SrTh2N2F4 [I4/mmm], temperature: 300
functional: r2SCAN
Γ_4ph/Γ_total of heat-carrying phonons at 300 K (r2SCAN, BTE): 7 %
MFP below which phonons contribute 50% of κ_lat at 300 K (r²SCAN, BTE): 18.5 nm

hexagonal Re2N [P6_3/mmc]
functional: r2SCAN
mass per unit volume: 18.74 g/cm3
ΔE vs. competing phases: 41 meV/atom
cohesive energy (E_coh): 6.68 eV atom⁻¹
DOS at the Fermi level: 0.33 per eV per atom

BaAlSiF [P3m1]
functional: r2SCAN+rVV10
mass per unit volume: 3.92 g/cm3
cohesive energy (E_coh): 4.63 eV atom⁻¹

orthorhombic (NF3)(BrF5) [Cmc2_1]
functional: r2SCAN+D4
ΔEf: -0.82 eV atom⁻¹

rhombohedral Tl4SrV2O8 [R-3m]
functional: r2SCAN+rVV10
mean atomic volume: 17.5 Å³/atom

Ca3Ni4As4 [P-6m2]
functional: r2SCAN
total magnetic moment per atom: 0.00 μB per atom

Ta3Ru2Pt [Pmma]
functional: r2SCAN
mass per unit volume: 16.26 g/cm3
ΔE vs. competing phases: 96 meV/atom
cohesive energy (E_coh): 7.44 eV atom⁻¹
DOS at the Fermi level: 0.72 per eV per atom

orthorhombic NaMo3S3 [Imma]
functional: r2SCAN+rVV10
mass per unit volume: 4.67 g/cm3
cohesive energy (E_coh): 4.87 eV atom⁻¹
DOS at the Fermi level: 0.029 per eV per atom

orthorhombic La2RuGe [Amm2]
functional: PBE
mass per unit volume: 7.36 g/cm3
ΔE vs. competing phases: 66 meV/atom
cohesive energy (E_coh): 5.27 eV atom⁻¹
DOS at the Fermi level: 0.64 per eV per atom

LaPO4 [I41/amd]
functional: r2SCAN
ΔEf: -3.26 eV atom⁻¹
experiment: LaPO4 (monoclinic, P21/c): formation enthalpy -1912.5 kJ/mol (298 K)

double perovskite Ba2YSbO6
functional: r2SCAN
mass per unit volume: 6.44 g/cm3
ΔE vs. competing phases: -110 meV/atom
cohesive energy (E_coh): 5.73 eV atom⁻¹

BaAu2As2 [I4/mmm]
functional: r2SCAN
flat-surface solar absorptance: 51 %
plasmonic quality factor −ε1/ε2 at 555 nm: 0.00
reflectivity R(λ = 555 nm): 45 %
luminous transmittance in daylight (10 nm film): 30 %
polarization contrast in reflectance at 555 nm: 17 points

triclinic Ca2VN3 [P-1]
functional: r2SCAN+rVV10
pressure coefficient of the mean refractive index: 7.82 10⁻³ per GPa
maximum stress-optic coefficient: 19.65 per TPa
highest AO figure of merit for longitudinal acoustic waves: 11.29 10⁻¹⁵ s³/kg
max. Brillouin FOM (n⁷p²/ρv): 881 10⁻⁹ m² s/kg

tetragonal Be2B2O5 [I-42m]
functional: r2SCAN
mean atomic volume: 9.7 Å³/atom

chalcopyrite CuBSe2 [I-42d]
functional: HSE06
mean atomic volume: 17.0 Å³/atom

hexagonal TaNbC2 [P6_3/mmc]
functional: r2SCAN
ΔE vs. competing phases: 66 meV/atom
DOS at the Fermi level: 0.22 per eV per atom